Zn3BN3 [P-6] / r²SCAN / density: 4.98 g/cm³ / formation energy with respect to competing phases: 62 meV atom⁻¹ / cohesion energy: 3.92 eV atom⁻¹
Ca8La4Ni3Ti6N18 [C2/m] / r²SCAN / density: 4.60 g/cm³ / formation energy with respect to competing phases: 27 meV atom⁻¹ / cohesion energy: 5.54 eV atom⁻¹
YAuTeS [P3m1] / r2SCAN+rVV10 / density: 6.93 g/cm³ / formation energy with respect to competing phases: 224 meV atom⁻¹ / cohesion energy: 4.59 eV atom⁻¹
Zn4HfN4 [Cmcm] / r²SCAN / density: 7.45 g/cm³ / formation energy with respect to competing phases: 70 meV atom⁻¹ / cohesion energy: 3.96 eV atom⁻¹
ZnScN [P4/nmm] / r²SCAN / density: 5.53 g/cm³ / formation energy with respect to competing phases: 139 meV atom⁻¹ / cohesion energy: 4.74 eV atom⁻¹ / DOS(EF): 0.23 per eV per atom
LaBiRuO5 [Imm2] / r2SCAN+rVV10 / density: 7.87 g/cm³ / formation energy with respect to competing phases: 69 meV atom⁻¹ / cohesion energy: 5.49 eV atom⁻¹
SbSiTe4 [P-3] / r2SCAN+rVV10 / density: 5.63 g/cm³ / formation energy with respect to competing phases: 22 meV atom⁻¹ / cohesion energy: 3.03 eV atom⁻¹ / DOS(EF): 0.08 per eV per atom
Co5Ge [P21/m] / r²SCAN / density: 8.97 g/cm³ / formation energy with respect to competing phases: 85 meV atom⁻¹ / cohesion energy: 4.54 eV atom⁻¹ / DOS(EF): 0.73 per eV per atom
Pd8AuAl2 [C2/m] / r²SCAN / density: 11.18 g/cm³ / formation energy with respect to competing phases: 0 meV atom⁻¹ / cohesion energy: 4.45 eV atom⁻¹ / DOS(EF): 0.42 per eV per atom
Fe3O4(OH)·2H2O [Cc] / r2SCAN+U+rVV10 / density: 3.99 g/cm³ / formation energy with respect to competing phases: 67 meV atom⁻¹
BaWC2 [P1] / r2SCAN+rVV10 / density: 7.32 g/cm³ / formation energy with respect to competing phases: 188 meV atom⁻¹ / cohesion energy: 6.49 eV atom⁻¹ / DOS(EF): 0.23 per eV per atom
RhO [R-3m] / r²SCAN / density: 8.47 g/cm³ / cohesion energy: 4.78 eV atom⁻¹ / DOS(EF): 0.669 per eV per atom
BaZn2AsP [Pnma] / r²SCAN / density: 5.61 g/cm³ / cohesion energy: 3.10 eV atom⁻¹
Mo4C [Pmn21] / r²SCAN / density: 9.52 g/cm³ / cohesion energy: 6.02 eV atom⁻¹ / DOS(EF): 0.501 per eV per atom
Ti3CrMn2C [Fd-3m] / r²SCAN / density: 5.58 g/cm³ / formation energy with respect to competing phases: 19 meV atom⁻¹ / cohesion energy: 4.88 eV atom⁻¹ / DOS(EF): 0.47 per eV per atom
La2Au3Sn [Pmm2] / r²SCAN / density: 10.86 g/cm³ / formation energy with respect to competing phases: 19 meV atom⁻¹ / cohesion energy: 4.45 eV atom⁻¹ / DOS(EF): 0.55 per eV per atom
Au2Si3Bi [C2/m] / r²SCAN / density: 8.87 g/cm³ / formation energy with respect to competing phases: 43 meV atom⁻¹ / cohesion energy: 3.82 eV atom⁻¹ / DOS(EF): 0.23 per eV per atom
Be4HgZnP4 [P-4m2] / r²SCAN / density: 4.45 g/cm³ / formation energy with respect to competing phases: 94 meV atom⁻¹ / cohesion energy: 3.27 eV atom⁻¹
Gd2SnO4 [C2/c] / r2SCAN+rVV10 / density: 7.52 g/cm³ / formation energy with respect to competing phases: 99 meV atom⁻¹ / cohesion energy: 6.40 eV atom⁻¹
Ni3Pt4 [R3] / r²SCAN / density: 16.70 g/cm³ / formation energy with respect to competing phases: 47 meV atom⁻¹ / cohesion energy: 5.32 eV atom⁻¹ / DOS(EF): 0.97 per eV per atom
Hf3O5 [P21/c] / r²SCAN / density: 9.92 g/cm³ / formation energy with respect to competing phases: 131 meV atom⁻¹ / cohesion energy: 7.60 eV atom⁻¹
Fe2AuAs [P21/m] / r2SCAN+rVV10 / density: 10.72 g/cm³ / formation energy with respect to competing phases: 125 meV atom⁻¹ / cohesion energy: 4.13 eV atom⁻¹ / DOS(EF): 0.52 per eV per atom
Rh7IrAl8 [R3m] / r²SCAN / density: 8.58 g/cm³ / formation energy with respect to competing phases: 263 meV atom⁻¹ / cohesion energy: 5.51 eV atom⁻¹ / DOS(EF): 0.46 per eV per atom
Ba3Sb2P4 [P-1] / r²SCAN / density: 4.72 g/cm³ / formation energy with respect to competing phases: 34 meV atom⁻¹ / cohesion energy: 3.69 eV atom⁻¹ / DOS(EF): 0.03 per eV per atom